Simulation summary

At the DFT-r2SCAN level, a neutral Tl vacancy defect (Vac_{Tl}) in lithium thallium iodide (Li2TlI3) [P-4m2, #115] (cell size N_atoms = 48) shows a total spin moment m_s of the cell of 0.997 μB and a largest local magnetic moment (spin contribution) of 0.049 μB.

According to DFT-PBEsol, Ti substituting for Nb in NbVO5 [C2/m] (1 in 6) has a total spin moment m_s of the cell of 1 μB and a largest local magnetic moment (spin contribution) of 0.691 μB.

At the DFT-HSE06 level, a neutral Al vacancy defect (Vac_{Al}) (site 4 of 4) in yttrium scandium aluminum nitride (YSc3Al4N8) [Cm, #8] (cell size N_atoms = 48) (remark: doubtful) shows a total spin moment m_s of the cell of 0.249 μB and a largest local magnetic moment (spin contribution) of 0.467 μB.

At the DFT-r2SCAN level, a neutral B vacancy defect (Vac_{B}) in Ga4BP5 [R3m, #160] (cell size N_atoms = 40) (remark: doubtful: the moment doesn't fit the electron count, so bands are partly filled on this k-mesh) shows a total spin moment m_s of the cell of 0.556 μB and a largest local magnetic moment (spin contribution) of 0.068 μB.

At the r2SCANh level, Hg substituting for Al in Al2BiSbO8 [Cmmm] (1 in 4) (remark: doubtful) shows a total spin moment m_s of the cell of 0.001 μB and a largest local magnetic moment (spin contribution) of 0.000 μB.

According to r2SCAN+rVV10, Zn incorporated on the Si sublattice (Zn_{Si}) in beta-cristobalite SiO2 [I-42d, #122] (site fraction 1/8) has a total spin moment m_s of the cell of 2 μB and a largest local magnetic moment (spin contribution) of 0.351 μB.

At the vdW-DF-cx level, Re incorporated on the Ni sublattice (Re_{Ni}) in 2H-BaNiO3 [P6_3/mmc, #194] (site fraction 1/6) shows a total spin moment m_s of the cell of 3 μB and a largest local magnetic moment (spin contribution) of 0.889 μB.

According to DFT-r2SCAN, a neutral Nb vacancy defect (Va_{Nb}) in Nb-V-Pd compound Nb2VPd9 [P4/mmm, #123] (cell size N_atoms = 24) has a total spin moment m_s of the cell of 3.407 μB and a largest local magnetic moment (spin contribution) of 2.027 μB.

At the DFT-r2SCAN level, N substituting for O in a sheet of CrOCl (25% N) shows a total spin moment m_s of the cell of 11 μB and a largest local magnetic moment (spin contribution) of 2.794 μB.

According to DFT-PBEsol, Co incorporated on the Fe sublattice (Co_{Fe}) (site 3 of 3) in W-Fe-Al compound W2Fe3Al2 [R3m, #160] (site fraction 1/12) (remark: doubtful: the moment doesn't fit the electron count, so bands are partly filled on this k-mesh) has a total spin moment m_s of the cell of 0.778 μB and a largest local magnetic moment (spin contribution) of 0.525 μB.

According to PBEsol+SOC, a neutral In vacancy defect (Vac_{In}) (site 2 of 2) in ordered In0.75Al0.25N [Amm2, #38] (cell size N_atoms = 32) has a total spin moment m_s of the cell of 2.999 μB, a largest local magnetic moment (spin contribution) of 0.478 μB and a maximum on-site orbital magnetic moment (absolute value) of 0.002 μB.

At the LDA+U level, Cr incorporated on the Mo sublattice (Cr_{Mo}) in calcium molybdenum oxide (CaMo2O4) [Imma, #74] (site fraction 1/8) (remark: doubtful) shows a total spin moment m_s of the cell of 0.132 μB and a largest local magnetic moment (spin contribution) of 2.770 μB.

According to vdW-DF2, Ag incorporated on the Ta sublattice (Ag_{Ta}) in trirutile-type NiTa2O6 (Ag doping level: 25%) (remark: doubtful: the moment doesn't fit the electron count, so bands are partly filled on this k-mesh) has a total spin moment m_s of the cell of 1.2 μB and a largest local magnetic moment (spin contribution) of 0.854 μB.

At the r2SCAN+rVV10 level, Cu substituting for Fe in Ba2FeWO6 [Fm-3m] (1 in 4) shows a total spin moment m_s of the cell of 13 μB and a largest local magnetic moment (spin contribution) of 3.815 μB.

According to r2SCAN+rVV10, Ba substituting for Y in perovskite YGaO3 [Pnma] (1 in 8) has a total spin moment m_s of the cell of 1 μB and a largest local magnetic moment (spin contribution) of 0.228 μB.

At the PBEsol+U level, Cr incorporated on the Pt sublattice (Cr_{Pt}) in strontium copper platinum oxide (Sr3CuPtO6) [C2/c, #15] (site fraction 1/4) (remark: not the ground state) shows a total spin moment m_s of the cell of 6 μB and a largest local magnetic moment (spin contribution) of 2.093 μB.

At the MVS level, Cd substituting for Lu in M-type LuTaO4 [C2/c] (1 in 4) shows a total spin moment m_s of the cell of 0.951 μB and a largest local magnetic moment (spin contribution) of 0.099 μB.

At the MS-B86bl level, Pb substituting for In (site 3 of 3) in In6AlPSb6 [P1] (1 in 12) (remark: doubtful) shows a total spin moment m_s of the cell of 0.486 μB and a largest local magnetic moment (spin contribution) of 0.044 μB.

At the DFT (LDA) level, Si incorporated on the As sublattice (Si_{As}) in ordered Cs1.5Na1.5As [R-3m, #166] (site fraction 1/8) shows a total spin moment m_s of the cell of 1.041 μB and a largest local magnetic moment (spin contribution) of 0.741 μB.

According to sX-LDA, a neutral C antisite on the N site (C_{N}) in C3N [Cmmm, #65] (cell size N_atoms = 32) (remark: doubtful) has a total spin moment m_s of the cell of 0.000 μB.

At the DFT-PBEsol level, Mo incorporated on the vanadium sublattice (Mo_{V}) in barium hafnium vanadium oxide (BaHfV2O8) [P-3m1, #164] (site fraction 1/6) (remark: doubtful: the moment doesn't fit the electron count, so bands are partly filled on this k-mesh) shows a total spin moment m_s of the cell of 0.547 μB and a largest local magnetic moment (spin contribution) of 0.059 μB.

At the DFT-r2SCAN level, the neutral Ag self-interstitial (Ag_{i}) in NaAg2SbBr6 [R3, #146] (cell size N_atoms = 30) shows a total spin moment m_s of the cell of 1 μB and a largest local magnetic moment (spin contribution) of 0.243 μB.

At the HSE06+D3(BJ) level, Tl substituting for Cd (site 1 of 5) in Cd5STe4 [Cm] (1 in 15) (remark: doubtful) shows a total spin moment m_s of the cell of 0.500 μB and a largest local magnetic moment (spin contribution) of 0.112 μB.

According to WC, S incorporated on the Cl sublattice (S_{Cl}) (1-fold site) in H4Pb2CuO4Cl2 [P4mm, #99] (site fraction 1/4) (remark: doubtful: the moment doesn't fit the electron count, so bands are partly filled on this k-mesh) has a total spin moment m_s of the cell of 1.877 μB and a largest local magnetic moment (spin contribution) of 0.666 μB.

At the HSE12 level, a neutral S vacancy defect (Va_{S}) (next to 1 Hf and 2 V) in a sheet of HfVS2Se2 (cell size N_atoms = 36) shows a total spin moment m_s of the cell of 8 μB and a largest local magnetic moment (spin contribution) of 1.550 μB.

According to HSE12, a neutral vanadium vacancy defect (Va_{V}) in barium vanadium fluoride (BaV2F6) [P-31m, #162] (cell size N_atoms = 27) (remark: not the ground state) has a total spin moment m_s of the cell of 13 μB and a largest local magnetic moment (spin contribution) of 2.417 μB.

At the HSE03 level, vanadium incorporated on the Ta sublattice (site 2 of 2) in hafnium zirconium tantalum selenide (HfZrTa2Se8) [Cm, #8] (site fraction 1/4) shows a total spin moment m_s of the cell of 2.008 μB and a largest local magnetic moment (spin contribution) of 1.899 μB.

According to vdW-DF2, Ba substituting for Cs in Cs2PdF4 [P4/mmm] (1 in 8) has a total spin moment m_s of the cell of 0.999 μB and a largest local magnetic moment (spin contribution) of 0.182 μB.

At the DFT-PBEsol level, Cd substituting for Ga (site 1 of 2) in BaGa4O7 [Pmn21] (1 in 16) shows a total spin moment m_s of the cell of 1 μB and a largest local magnetic moment (spin contribution) of 0.292 μB.

According to AM05, a neutral Hg vacancy defect (Vac_{Hg}) in sodium mercury bromide (Na2HgBr4) [Cmmm, #65] (cell size N_atoms = 28) has a total spin moment m_s of the cell of 2 μB and a largest local magnetic moment (spin contribution) of 0.153 μB.

According to DFT-PBEsol, a neutral As vacancy in AlB2PAs2 [Imm2] (30-atom cell) has a total spin moment m_s of the cell of 1 μB and a largest local magnetic moment (spin contribution) of 0.123 μB.

At the BEEF-vdW level, Mn incorporated on the Te sublattice (Mn_{Te}) in β-GaTe (site fraction 1/16) shows a total spin moment m_s of the cell of 3 μB and a largest local magnetic moment (spin contribution) of 3.748 μB.